First-principles data

copper dialuminide (No. 140), randomly placed Al vacancies, 2.9 defects per 100 lattice sites, i.e. 4% of the Al sublattice
functional: PBEsol
typical distance from Cu to the nearest Cu: 2.39 Å
typical distance from Cu to the nearest Al: 2.54 Å
typical distance from Al to the nearest Al: 2.70 Å

product complex of the gas-phase ligand exchange Pt(MeCp)(CH3)3 + AlH3 → PtH(CH3)3 + AlH2(MeCp), multiplicity: singlet
functional: r²SCAN-D4//ωB97X-D3(BJ)
remark: not checked against measurements
enthalpy at 298 K relative to the separated reactants: -155.6 kJ/mol